A Cl atom (in CHCl2HfO2; bonded to Hf; one of 2 alike) of the adsorbed product of the step O-HfCl3* + HCOOH → O-HfCl2(O2CH)* + HCl (earlier: HfCl4 binds at O-H and loses Cl as HCl) on low-cristobalite SiO₂ (101) facet terminated by single silanols at 4.9/nm² (adsorbed at a surface density of 0.61 × 10¹⁴ per cm²) was studied in r²SCAN ΔSCF on r²SCAN+rVV10 geometries (remark: its lab check passed, but had no case like this; the product may have lower forms), where its Cl 2p3/2 core-level binding energy (CLBE, from the surface's pre-adsorption vacuum level, aligned to one measured peak) equals 204.79 eV. Within RPBE//rev-vdW-DF2, CH₃CH₂OH* → CH₃CH₂O* + H* on Rh(111) already carrying 6.0 × 10¹⁴ Cl adatoms/cm² (surface cell area 1.01 nm²) (remark: not checked against measurements) is found to have a ΔEr (each adsorbed species calculated separately) of 0.73 eV. Within optB88-vdW//r²SCAN+rVV10, the reaction [CH3O3S]* + Hf(NMe2)4 → NMe2* + [CH3O3S]Hf(NMe2)3 (Hf(NMe2)4 = tetrakis(dimethylamido)hafnium) at a full inhibitor layer of methanesulfonic acid (bound by MeSO3H + NH2* → CH3SO3* + NH3; 3.4 per nm²), less one molecule per cell, on amorphous Si3N4 with 4.3 NH2 and 4.3 NH per nm² (1.16 nm² cell) (remark: not checked against measurements; its edge-sharing tetrahedra may be unusually reactive; one patch of a glass that a learned potential made; the separated products may be too high; the slab has a lower form) is found to have an overall energy change of reaction from isolated reactants to isolated products of -0.54 eV. A Ga atom (bonded to 4 O; 2.81 Å from the defect) at interstitial H (charge -1; as a hydroxyl; nearest metals Zn at 2.6 Å, Ga at 2.7 Å, In at 2.7 Å, Zn at 2.8 Å and Ga at 2.8 Å) in InGaZnO₄ in the amorphous state was studied in r²SCAN (remark: not checked against measurements; a learned potential made the glass; metals trap two of the electrons, and in HSE06 such forms are almost never as stable as charge +1; without the cell's charged background, about 0.2 eV higher per unit of positive charge; with the core hole its sign may differ), where its initial-state Ga 1s core-level binding energy shift relative to the Ga average in the defect-free film equals -0.10 eV and its initial-state chemical shift of the Ga 1s XPS binding energy from the same atom's defect-free value equals -0.21 eV. Within LAK on r²SCAN geometries, an O atom (bonded to 1 In and 2 Ga; 3.68 Å from the defect) at interstitial H (charge +1; as a hydroxyl; nearest metals Ga at 2.5 Å, Ga at 2.6 Å, Ga at 2.6 Å, In at 2.8 Å and In at 2.9 Å) in amorphous oxide of In and Ga in the atomic ratio 2:1 (remark: such values missed their lab check; a learned potential made the glass) is found to have a ¹⁷O quadrupole coupling constant (C_Q) of 3.98 MHz. substitutional S on the Al sublattice at the Σ9 (221)/[1-10] STGB in CsCl-type RuAl (one solute per 0.80 nm² of GB, occupying the most loosely packed Al site) was studied in r²SCAN (remark: not checked against measurements), where its solute binding energy relative to a substitutional site in bulk RuAl, negative if bound equals -0.18 eV. Within r²SCAN+rVV10, one Ir atom on free-standing monolayer GaS with one S vacancy in the upper face (where it lands from above) is found to have an Ir Bader charge of -0.60 e, an Ir magnetic moment (Hirshfeld) of 0.79 μB, a spin moment of the whole cell (N↑ − N↓) of 1 μB and a distance of closest approach between Ir and Ga atoms of 2.38 Å. Within r²SCAN ΔSCF on r²SCAN+rVV10 geometries, a C atom (bonded to O and Co, and to Ir of the surface) of intact adsorbed CoCp(CO)2 on clean Ir(111) (adsorbed at a surface density of 0.98 × 10¹⁴ per cm²) (remark: not checked against measurements; partly dissociated, with a bond stretched by over 18%; at best metastable, as a reacted form is lower) is found to have a C 1s BE shift with respect to C bonded to O and Co in CoCp(CO)2 vapor, with the adsorbate-free surface's WF added of -1.43 eV, an initial-state part of the C 1s shift (relative to C bonded to O and Co in gaseous CoCp(CO)2, after adding the adsorbate-free surface's work function) of 1.43 eV and a final-state (screening) part of the C 1s shift (relative to C bonded to O and Co in gaseous CoCp(CO)2, after adding the adsorbate-free surface's work function) of -2.86 eV. Within ωB97M-V//ωB97X-D3(BJ), gaseous TaCl5(AsH3) (name: (arsine)pentachlorotantalum) is found to have a Cl(3p) character of the hole left by vertical ionisation of 53 %, an As(4p) character of the hole left by vertical ionisation of 30 %, an As(4s) character of the hole left by vertical ionisation of 7 %, a H(1s) character of the hole left by vertical ionisation of 6 % and an RMS radius of the orbital vacated by vertical ionization of 2.5 Å. Within r²SCAN, an extra Sb atom in porous organosilicate glass (SiCOH) with two methyl groups to three Si (q = +2, midgap Fermi level, mean over the most stable site in each supercell) (remark: not checked against measurements; the glass is a bond-switching model) is found to have a solution energy relative to bulk Sb of 5.81 eV and a dissolution energy with respect to a free Sb atom of 3.27 eV. CHOH(a) → COH(a) + H(a) on the Si-terminated (112) face of the tetragonal polymorph of MoSi₂ was studied in r²SCAN+rVV10//rev-vdW-DF2 (remark: not checked against measurements; the surface itself rearranges), where its ΔEr (each adsorbed species calculated separately) equals -0.03 eV. An In atom occupying a Hf lattice site neighboring a vacant O site (In_Hf–Va_O) in monoclinic HfO₂ (charge 0, spin 1/2, on the O site with 3 Hf at a mean 2.08 Å, about C1 symmetry, nucleus: Hf with 6 O at 1.99 to 2.22 Å, 3.26 Å from the atom with the most spin) was studied in r²SCAN on HSE06 geometries (remark: this charge is never the stable one; the isotropic part lacks core polarization), where its isotropic hyperfine coupling constant of ¹⁷⁷Hf equals 54.8 MHz and its ¹⁷⁷Hf anisotropic hyperfine parameter b (A∥ = a + 2b) equals 5.23 MHz. Within scalar-relativistic CCSD(T), an isolated pair of neutral O and Pb atoms (lowest electronic state found, spin-unrestricted) (remark: unlike r2SCAN's) is found to have a net number of unpaired spins at a separation of 1.1 Å of 0.00. the Ni(111) surface carrying 6.4 adsorbed sulfur atoms per nm², with no termination before adsorption (0.62 nm² surface cell) was studied in r²SCAN+rVV10 (remark: its electronic state is in doubt), where its total number of ruptured back bonds in the cell equals 0.0. Y on Si's site in diamond cubic Si in Fd-3m (with the pure elements as reservoirs) was studied in HSE06 (remark: a hybrid suits this metal reservoir poorly; not checked against measurements), where its defect formation energy E^f for a mid-gap Fermi level equals 2.50 eV, its ground-state defect charge for EF − EV = Eg/2 equals -1 e and its formation energy at the VBM for charge state -1 equals 3.07 eV. A C atom (bonded to 3 H and C; one of 3 alike) of gaseous dicobalt hexacarbonyl tert-butylacetylene (CCTBA) (isolated, in vacuum) was studied in HSE06 ΔSCF on r²SCAN+rVV10 geometries, where its C 1s core-electron binding energy (CEBE) relative to vacuum after calibration to a single measured line equals 290.46 eV and its ΔBE(C 1s) vs. gas-phase CH₄ (reference C bonded to 4 H) equals -0.38 eV. Within LAK on r²SCAN geometries, a Ga atom (bonded to 4 O; 2.91 Å from the defect) at an O vacancy holding one H (charge +1; as H on metal; the missing O was bonded to 2 In and 1 Zn; nearest metals In at 1.9 Å, Zn at 2.3 Å, In at 2.6 Å, Ga at 2.9 Å and Ga at 3.3 Å) in amorphous oxide with a metal composition of In:Ga:Zn = 3:2:1 (remark: such values missed their lab check; a learned potential made the glass; includes a lasting rearrangement of the glass) is found to have a C_Q (e²qQ/h) of ⁷¹Ga of -18.0 MHz. the aqueous cleavage of the Si-C bond of SiF3-CH3 (a cluster model of a low-k organosilicate) by HF2⁻ (3 further explicit waters, etchant at 1 mol/L, associative path) was studied in DLPNO-CCSD(T)/CBS//B3LYP-D4 plus ωB97M-V/SMD solvation (remark: this method missed its lab check; the change with temperature is unreliable), where its log10(k_Eyring/s⁻¹) per bond at 80 °C with 1 mol/L etchant equals -6.5. Within HSE06, a Mn atom occupying a Ti lattice site (Mn_Ti) in anatase (TiO₂) (charge-state-specific ground-state geometry) (remark: the supercell may bias an open shell's anisotropy; not checked against measurements) is found to have a P_min (q = 0), lowest principal value of the elastic dipole tensor Pij (P > 0 for expansion) of -5.2 eV, a second-largest principal component of the elastic dipole tensor for charge state 0 (positive if the defect expands the lattice) of -4.3 eV and a largest principal value of the elastic dipole tensor in charge state 0 (positive for lattice expansion) of -4.3 eV. acetylacetone (enol) adsorbed on Si0.5Ge0.5(100)-(2×1), with one H on each dimer atom (coverage 0.82 per nm², intact) was studied in rev-vdW-DF2//r²SCAN+rVV10 (remark: not checked against measurements; one random arrangement of the alloy; at best metastable, as a reacted form is lower in r2SCAN+rVV10), where its energy of adsorption, negative when adsorption is favorable equals -0.37 eV. polar orthorhombic (Pca21) ZrO₂ with Ti on 6.25% of the cation sites ((001) thin film under +3% biaxial strain, one quasirandom Zr₃₀Ti₂O₆₄ supercell) was studied in r²SCAN+rVV10, where its effective coordination number of titanium equals 5.2, its mean bond distance of Ti to its bonded neighbours equals 1.967 Å, its effective coordination number of zirconium equals 6.2, its mean bond distance of Zr to its bonded neighbours equals 2.145 Å, its effective coordination number of oxygen equals 3.1 and its mean bond distance of O to its bonded neighbours equals 2.132 Å. Within r²SCAN ΔSCF on r²SCAN+rVV10 geometries, an F atom (bonded to 2 Al of the surface) of reacted SF4 (split into S (on Al and Ni), 2 × F (on Al and Ni) and 2 × F (on Al)) on clean (110)-oriented NiAl surface (adsorbed at a surface density of 1.08 × 10¹⁴ per cm²) (remark: its lab check passed, but had no case like this; other products may be lower) is found to have a F 1s binding energy (referenced to the Fermi level, calibrated to one measured line) of 684.98 eV. a single O₂ molecule in an interstitial position in amorphous 1:3 In-Zn oxide (void-adjacent site average) was studied in DD-PBE0 (remark: a learned potential made the glass; not checked against measurements, and a related check on crystals missed), where its trap depth Ec − Et (0/2−) equals 0.84 eV, its trap depth Ec − Et (0/−) equals 1.07 eV and its trap depth Ec − Et (−/2−) equals 0.61 eV. Within r²SCAN, a Ga atom (bonded to 4 O; 3.75 Å from the defect) at an O vacancy holding one H (charge -1; as H on metal; the missing O was bonded to 3 Ga; nearest metals Ga at 1.3 Å, Ga at 2.0 Å, Ga at 2.4 Å, Ga at 3.0 Å and Ga at 3.5 Å) in amorphous oxide of Ga and Zn in the atomic ratio 5:1 (remark: not checked against measurements; a learned potential made the glass; metals trap two of the electrons, and in HSE06 such forms are almost never as stable as charge +1; without the cell's charged background, about 0.2 eV higher per unit of positive charge; with the core hole its sign may differ) is found to have an initial-state Ga 1s core-level binding energy shift relative to the Ga average in the defect-free film of -0.04 eV and an initial-state chemical shift of the Ga 1s XPS binding energy from the same atom's defect-free value of -0.17 eV.